Calculated properties

Q: What does r2SCAN meta-GGA give for Mg₂TiH₆ (I4/mmm, no. 139)?
A: The magnetization M is 0.0 Bohr magnetons per atom.

Task: estimate the r2SCAN+rVV10 result for KPdTe (Pmma, no. 51).
Answer: magnetization M 0.0 Bohr magnetons per atom

Task: estimate the GGA-PBE result for CsGdMo₂O₈ (P3̄m1, no. 164).
Answer: magnetization M 0.0 Bohr magnetons per atom

Q: What does r2SCAN meta-GGA give for ScCuSi (P6̄m2, no. 187)?
A: The magnetization M is 0.0 Bohr magnetons per atom.